First-principles data

ordered Al1.5Ga0.5O3 [R-3, rhombohedral] ((0001)-plane biaxial strain: +2%, cell clamped out of plane) was studied in PET-MAD-S 1.6 (machine-learned potential), where its strain-induced change in total energy equals 12.73 meV atom⁻¹ and its mean in-plane stress (negative in compression) equals 11.11 GPa. Within PET-MAD-S 1.6+D3(BJ) (machine-learned potential), a nanosheet of ordered Mo0.5W0.5S2 (biaxial strain ε_∥ = +6%) is found to have a strain-induced change in total energy of 108.8 meV atom⁻¹ and an average in-plane stress (tensile positive) of 8.768 N/m. Within GGA-PBEsol, Ag1 Ge2 Y2 [P4/mbm, tetragonal] ((100) in-plane biaxial strain of -1%) is found to have a strain-induced change in total energy of 1.984 meV atom⁻¹ and a mean in-plane stress (negative in compression) of -1.469 GPa. Within EAM (force field), hcp Ni [P63/mmc] (+1.5% biaxial strain in the (0001) plane) is found to have a strain-induced change in total energy of 5.609 meV atom⁻¹ and a mean in-plane stress (negative in compression) of 5.278 GPa. Mo3 N4 Ta1 [P2/m, monoclinic] (ε_[001] = +1.5%, uniaxial) was studied in PET-OMAD-S (machine-learned potential), where its strain-induced change in total energy equals 3.694 meV atom⁻¹ and its applied uniaxial stress (σ > 0 for tension) equals 8.077 GPa. AgCu5Sn2 [Pmm2] (-1.6% biaxial strain in the (001) plane) was studied in r²SCAN (remark: doubtful: the k-mesh, or the interpolation on it, may be too coarse), where its strain-induced change in total energy equals 3.280 meV atom⁻¹. α-Ga2O3 [R-3c] (+1.2% uniaxial strain along [0001]) was studied in GFN1-xTB (tight binding), where its strain-induced change in total energy equals 0.830 meV atom⁻¹ and its applied uniaxial stress (σ > 0 for tension) equals 2.135 GPa. F2 H1 P1 [P2_12_12_1, orthorhombic] ((001)-plane biaxial strain: -2.25%, cell clamped out of plane) was studied in rev-vdW-DF2, where its strain-induced change in total energy equals 1.198 meV atom⁻¹ and its mean in-plane stress (negative in compression) equals -0.640 GPa. Within MACE-MPA-0 (machine-learned potential), zinc-blende CdO ((110) in-plane biaxial strain of +1%) is found to have a strain-induced change in total energy of 1.180 meV atom⁻¹ and a mean in-plane stress (negative in compression) of 1.123 GPa. Within GGA-PBEsol, Cd1 O3 Sn1 [C2/m, monoclinic] ((100)-plane biaxial strain: -2.4%, cell clamped out of plane) is found to have a strain-induced change in total energy of 11.84 meV atom⁻¹ and a mean in-plane stress (negative in compression) of -5.848 GPa. Within PBE+D3(BJ), rhombohedral Sb ((0001) in-plane biaxial strain of +2%) is found to have a strain-induced change in total energy of 7.572 meV atom⁻¹ and a mean in-plane stress (negative in compression) of 1.935 GPa. Within PET-MAD-S 1.6 (machine-learned potential), Be2 Mn1 [P6_3/mmc, hexagonal] ((0001)-plane biaxial strain: +1.6%, cell clamped out of plane) is found to have a strain-induced change in total energy of 5.475 meV atom⁻¹ and a mean in-plane stress (negative in compression) of 6.488 GPa. ordered Hf0.5Ti0.5O2 [I-4m2, tetragonal] ((001) in-plane biaxial strain of -1%) was studied in LDA+U, where its strain-induced change in total energy equals 2.303 meV atom⁻¹ and its mean in-plane stress (negative in compression) equals -2.964 GPa. ordered Mg0.5Zn0.5O [R3m, rhombohedral] ((0001) in-plane biaxial strain of -1.2%) was studied in r²SCAN, where its strain-induced change in total energy equals 2.878 meV atom⁻¹ and its mean in-plane stress (negative in compression) equals -3.284 GPa. Au2 Na1 [Fd-3m, cubic] ((001) in-plane biaxial strain of -0.5%) was studied in PET-MAD-S 1.6 (machine-learned potential), where its strain-induced change in total energy equals 0.283 meV atom⁻¹ and its mean in-plane stress (negative in compression) equals -0.448 GPa. Ba1 O9 Sr2 Ti3 [P-3m1, trigonal] ((11-20) in-plane biaxial strain of +1%) was studied in SevenNet-0 (machine-learned potential), where its strain-induced change in total energy equals 2.511 meV atom⁻¹ and its mean in-plane stress (negative in compression) equals 3.172 GPa.